## hydroxylated monoclinic HfO2 (001) facet with 7.6 μ-OH groups per nm², C atom (in C12H29N3Ta; bonded to N and 3 C) of the adsorbed product of the step O-H* + Ta(NtBu)(NEt2)3 → O-Ta(NtBu)(NEt2)2* + HNEt2, at a coverage of 0.95/nm²
r2SCAN on r2SCAN+rVV10 geometries results
remark: the product may have lower forms
atoms-in-molecules (AIM) charge on C in the ground state: 0.49 e
final-state Bader charge of C, including the core-hole charge: -0.65 e
extra electrons in the adsorbate's Bader volumes with the core hole relative to the ground state (overestimate of charge transfer): 0.15